Calculations on antipolar orthorhombic (Pbca) HfO2 with Y on 12.5% of the cation sites and compensating vacancies on 3.12% of the O sites, with the dopants clustered on neighbouring sites (stress-free, Hf28Y4O62 cell) with HSE06 on r²SCAN+rVV10 geometries (remark: not checked against measurements) yield an energy of the highest filled state with respect to the polar Pca2_1 phase's, with the anions as the alignment reference of -0.03 eV and a conduction band minimum relative to that of the polar Pca21 phase (aligned at the anions) of 0.04 eV.

Calculations on the reaction Si3H8(g) → Si2H5* + SiH3* (dissociative adsorption; Si2H5 goes to the Ge atom and SiH3 to the Sn atom) at the two atoms of one dimer (bare Ge and bare Sn) on otherwise H-saturated Ge(001)(2×1) (cell cross-section 2.56 nm² parallel to the surface) with RPBE//r²SCAN+rVV10 (remark: not checked against measurements) yield an E$_{ads}$ before reaction (negative = bound) of 0.23 eV and a reaction energy for the lowest-energy site found, from separated reactants to product of -0.78 eV.